Calculated properties

[r2SCAN+rVV10] free-standing (111) slab of polar orthorhombic (Pca21) Hf₀.₅Zr₀.₅O₂ with 6 cation layers, polar axis c, Hf and Zr in alternate planes, with 1 × (OH⁻ added on the positive face and H⁺ added on the negative face), doped with 1 Sr for Hf and 1 O vacancy per 45 Å² cell, dopants in the outermost cation layer at the polarization's positive face (remark: this method missed its lab check; includes a lasting rearrangement of the host; the doped film is only metastable with the dopants in the middle; includes a rearrangement of a face with the dopants in the middle): segregation energy from the film's middle (negative if favorable) = -2.832 eV per Sr